Simulation summary

DFT (PBEsol) predicts that the (010) face of TaRhP in Pnma, no. 62 (5.6 Å film) has an electron work function of 4.68 eV.
hybrid DFT (HSE06) gives the (100) face of Sc2NiIn2Sn4 in Cmmm, no. 65 (8.5 Å film) an electron work function of 4.21 eV.
DFT (r2SCAN) predicts that the (110) surface of CrNiN2 in I-42d (7.6 Å film) (remark: doubtful) has an electron work function of 5.25 eV.
DFT-LDA predicts that a freestanding sheet of ZrSnSe4 in C2/m, no. 12 (1 layer) has an electron work function of 6.07 eV.
DFT (r2SCAN) predicts that a sheet of HfTa2Te6 in C2/m (2 layers) has an electron work function of 4.74 eV.
HISS gives the (110) face of ScTa4Fe5 in P4/mmm, no. 123 (8.6 Å film) (remark: doubtful) an electron work function of 4.43 eV.
DFT (PBEsol) predicts that the (001) face of WMo2Si6 in Fmmm, no. 69 (20.3 Å film) has an electron work function of 4.21 eV.
DFT (PBEsol) gives the (0001) face of Cu3In in P63/mmc, no. 194 (4.3 Å film) an electron work function of 4.54 eV.
HISS gives the (10-11) surface of Pd2Te3 in R-3c (8.6 Å film) an electron work function of 5.16 eV.
DFT (PBEsol) gives the (10-10) surface of Pd2InGa in P63/mmc (10.8 Å film) an electron work function of 4.47 eV.
DFT (PBEsol) predicts that the (001) face of ordered Si0.5Sn0.5 in Fmmm, no. 69 (11.0 Å film, hydrogen-capped) has an electron work function of 4.03 eV.
hybrid DFT (HSE06) gives the (11-20) face of V3Ru4Zn in R-3m, no. 166 (8.4 Å film) an electron work function of 4.82 eV.
HSEsol predicts that a (111)-oriented film of SrTl3 (about 8 Å thick) has an electron work function of 3.29 eV.
BLYP predicts that the (110) face of Au7Ag2In2 in C2/m, no. 12 (18.6 Å film) has an electron work function of 4.02 eV.
r2SCAN+D3(BJ) gives a Sb_Te center (next to 2 Hf and 1 Pt) in a sheet of Hf2PtSe4Te2 (1 in 10) (remark: doubtful) an electron work function of 4.83 eV.
BEEF-vdW gives the (10-10) face of LuCuAl in P-62m, no. 189 (12.1 Å film) an electron work function of 3.56 eV.
HSE12 gives V substituting for Ti in a sheet of HfTiSSe3 (1 in 6) (remark: doubtful: this k-mesh is coarse for a metal) an electron work function of 6.45 eV.
Experiment gives Hf (P63/mmc) a work function of 3.9 eV (commercially pure, 0.2-3% Zr). rSCAN gives the (0001) face of alpha-Hf (7.5 Å film) an electron work function of 4.46 eV.
DFT (PBEsol) gives the (110) face of ordered Ta2W2.5Mo0.5 in P4/mmm, no. 123 (4.5 Å film) an electron work function of 4.70 eV.
r2SCAN+D3(BJ)-ATM gives the (001) face of ordered Ta0.2Nb0.8 in I4/m, no. 87 (8.2 Å film) an electron work function of 3.57 eV.
DFT (r2SCAN) predicts that the (100) face of HfPd2Cu in I4/mmm, no. 139 (3.9 Å film) has an electron work function of 4.32 eV.
hybrid DFT (HSE06) predicts that the (100) face of CaYZn4 in Immm, no. 71 (4.4 Å film) has an electron work function of 3.44 eV.
DFT (r2SCAN) gives the (110) face of Sc2ZnAl in P4/mmm, no. 123 (4.7 Å film) an electron work function of 3.62 eV.
DFT (r2SCAN) gives the (110) face of Nb5Ru3 in P4/mmm, no. 123 (11.2 Å film) an electron work function of 4.26 eV.
HISS gives the (110) face of NbPt2 in I4/mmm, no. 139 (7.2 Å film) (remark: doubtful) an electron work function of 4.86 eV.
DFT (r2SCAN) gives the (010) face of IrPtGe2 in P21/m, no. 11 (7.4 Å film) an electron work function of 4.81 eV.
hybrid DFT (HSE06) predicts that the (11-20) surface of MgLaCu2Ga2 in P-3m1 (8.5 Å film) has an electron work function of 3.79 eV.
WC gives the (100) face of Ti3InN in C2/m, no. 12 (17.7 Å film) an electron work function of 3.64 eV.
DFT (PBEsol) gives the (110) face of TiPt in P4/mmm, no. 123 (9.8 Å film) an electron work function of 4.41 eV.
DFT-LDA gives the (11-20) surface of ScAuGa in P63/mmc (6.6 Å film) an electron work function of 4.40 eV.
hybrid DFT (HSE06) gives a (110) film of MgMnAu2 (about 9 Å thick, with Al for the outermost Mg) an electron work function of 4.48 eV.
hybrid DFT (HSE06) gives the (110) face of Pd5Ni in P4/mmm, no. 123 (3.8 Å film) an electron work function of 4.87 eV.